NaLiTaNbO6 (space group R3, rhombohedral) was studied in rSCAN (remark: doubtful: it includes the strain energy of another functional's geometry), where its formation energy equals -2.81 eV per atom.

Within optB86b-vdW, W3GeSi5 (space group Fmm2, orthorhombic) (remark: doubtful: it includes the strain energy of another functional's geometry) is found to have a formation energy of -0.24 eV per atom.